the gas-phase protolysis ZrCl4 + CH3SH → Zr(CH3S)Cl3 + HCl
functional: ωB97X-D3(BJ)
distance between the Zr and Cl atoms of the reacting bond in the first reactant: 2.31 Å
Mayer bond order of the first reactant's reacting zirconium–chlorine bond: 1.12
Zr Hirshfeld charge (first reactant): 0.63 e
H–S bond length (reacting bond, second reactant): 1.34 Å
Mayer bond order (MBO) of the reactive H–S bond in the second reactant: 0.98

α-Al2O3 (R-3c), Zn on Al's site next to interstitial H, charge +1, spin 1/2, about C1 symmetry, nucleus: Al with 6 O at 1.84 to 1.95 Å, 1.93 Å from the atom with the most spin
functional: r2SCAN on HSE06 geometries
net spin within the atom's Voronoi cell: -0.005 electrons

galena (lead monosulfide) (Fm-3m), Si_S, under the most favourable growth conditions for the dopant, Δμ_Si = 0 eV and Δμ_S = -1.34 eV relative to the elemental phases
functional: r2SCAN+rVV10 with HSE06 band edges
remark: not checked against measurements
defect formation energy of the -1 charge state for EF at the valence band edge: 2.58 eV
defect formation energy of the -2 charge state for EF at the valence band edge: 2.74 eV
defect formation energy with EF halfway between the VBM and CBM: 1.93 eV

diamond cubic elemental silicon (Fd-3m), S_Si–Ge_Si complex, net magnetization 1 μB (q = +1), 0 μB (q = 0)
functional: r2SCAN
remark: such values missed their lab check
spectral width of the emission at T = 0 K (e⁻ capture, initial q = +1): 0.05 eV
emission FWHM at 0 K for hole capture in charge state 0: 0.04 eV

amorphous indium gallium zinc oxide with an atomic ratio of In:Ga:Zn = 2:3:1, Zn atom (bonded to 4 O at 1.88 to 2.11 Å), defect-free quenched configuration #7
functional: HSE06 on r2SCAN geometries
remark: such values missed their lab check; a learned potential made the glass
⁶⁷Zn quadrupolar coupling constant C_Q: 24.8 MHz

SiH2I adsorbed on Si-terminated TaSi2(10-12) precovered with 15.7 F per nm², 1.53 nm² cell
functional: rev-vdW-DF2
remark: the surface itself rearranges; the layer rearranges into a lower form than its reference; the layer has a lower arrangement that the search missed; the search may have missed a lower arrangement of the layer; may include a further rebuilding of the surface
shortest Si(adsorbate)–Si(surface) bond length: 2.44 Å
maximum Si-H bond length within the adsorbate: 1.49 Å
internal Si-I bond length of the adsorbate: 2.45 Å

bilayer of a-ZrO2 on top of a-SiO2, O atom (bonded to 2 Si at 1.71 to 1.76 Å and 1 Zr at 2.17 Å; 1.5 Å from the defect's centre; 0.7 Å into the amorphous SiO2 from the interface) at an O vacancy (charge +2; 0.3 Å into the amorphous ZrO2 from the interface) in a stack
functional: PBEsol ΔSCF on HSE06 geometries
remark: atoms' shifts narrowly missed their lab check; one small model of the interface; includes a wider rearrangement of the stack; atoms move off their sites; includes this model's interface dipole
O 1s binding energy shift relative to the average inside the defect-free amorphous ZrO2: 3.44 eV
initial-state term of the O 1s XPS chemical shift, measured from the mean peak position within the amorphous ZrO2 layer of the model without the defect: 2.26 eV
core-hole relaxation contribution to the O 1s chemical shift vs. the defect-free a-ZrO2 interior average: 1.18 eV

beta-trisilicon tetranitride, Tc_Si, charge +1, spin 1, about Cs symmetry, nucleus: Si with 4 N at 1.72 to 1.76 Å, 3.23 Å from the atom with the most spin, mean of 2 alike
functional: DD-PBE0 on HSE06 geometries
remark: the isotropic part lacks core polarization
²⁹Si a_iso: -9.71 MHz
²⁹Si dipolar hyperfine coupling T (A∥ = a_iso + 2T): -1.20 MHz

amorphous InGaZnO4, In atom (neighbours O at 2.11, 2.12, 2.19, 2.19 and 2.30 Å; nearest metal Zn at 3.09 Å; 4.18 Å from the defect) at an O vacancy with one H 2.7 Å away (charge 0; as H on metal; the missing O was bonded to 1 In, 1 Ga and 1 Zn; the metals nearest to the vacant site are In at 2.0 Å, Zn at 2.1 Å, Zn at 2.3 Å, Zn at 3.1 Å and In at 3.2 Å)
functional: HSE06 on r2SCAN geometries
remark: a learned potential made the glass; the structure isn't a minimum in HSE06; it may ionize in a larger cell; this form is never the stable one in HSE06
s contribution to the local spin moment in the PAW sphere: 0.004 electrons
atomic p spin population (PAW sphere): 0.001 electrons
d-orbital spin population in the atom's PAW sphere: 0.000 electrons

4H-SiC (P63mc), Ir on Si's site, 4H polytype, charge 0, spin 1/2, on the hexagonal site of Si, about Cs symmetry, nucleus: Si with 4 C at 1.88 to 1.89 Å, 3.11 Å from the atom with the most spin
functional: PBEsol on HSE06 geometries
remark: the isotropic part lacks core polarization
²⁹Si a_iso: -25.9 MHz
²⁹Si dipolar hyperfine coupling T (A∥ = a_iso + 2T): -1.34 MHz

gas-phase dissociative ionization e⁻ + SiCl3(NEt2) → SiCl3 + NEt2⁺ (rearranged) + 2 e⁻
functional: CCSD(T)//ωB97X-D3(BJ)
remark: not checked against measurements
0 K thermochemical limit for the reaction: 9.38 eV

amorphous In-Ga-Zn oxide (In:Ga:Zn = 5:1:3), In atom (bonded to 5 O at 2.04 to 2.26 Å), defect-free, quenched sample 5
functional: r2SCAN
remark: such values missed their lab check, which had only other elements; a learned potential made the glass
C_Q(¹¹⁵In): 339 MHz
ηQ: 0.85

BiSbTe3 (P2/m), Zn_i, ordered alloy
functional: r2SCAN+rVV10 with HSE06 band edges
remark: an unsure finite-size correction; a lower state may be missing; spin-orbit coupling matters here, and is left out; this method missed its lab check
trap level Et − Ev (2+/0): 0.39 eV
trap depth Ec − Et (2+/0): 0.22 eV

initially bare Ir(100), after adsorbing 27.2 F per nm², reaction 1/2 F2(g) → F(surface), 1.18 nm² cell
functional: r2SCAN+rVV10
remark: this method missed its lab check; a rebuilt layer, which a real surface needn't reach
coverage-averaged reaction energy, 0 → this coverage: -2.30 eV
interval-averaged reaction energy (coverage from 20.4/nm² to the current coverage): -1.90 eV

cubic aluminium arsenide, Al_As, net magnetization 1 μB (q = -1), 0 μB (q = -2)
functional: DD-r2SCAN
trap level Et − Ev (-/2-): 1.75 eV
trap depth Ec − Et (-/2-): 0.60 eV

MgO (rock salt) with 2 of Mg substituted by Ge plus 2 Mg-site vacancies in 16 formula units, most stable configuration found, fully relaxed, P4mm symmetry, pseudocubic a ≤ b ≤ c
functional: r2SCAN+rVV10
remark: this method missed its lab check; functionals disagree on whether it's polar; the cell is polar, so this may be a frozen ferroelectric's response
frequency of the a-polarised soft phonon: 54 cm-1
b-axis soft-mode frequency: 350 cm-1
soft phonon frequency for polarization along c: 350 cm-1
fraction of the a-axis ionic permittivity due to the soft mode: 0.93
relative contribution of the soft mode to the lattice dielectric constant along b: 0.21
soft-mode fraction of the ionic dielectric tensor component ε_ion,cc: 0.21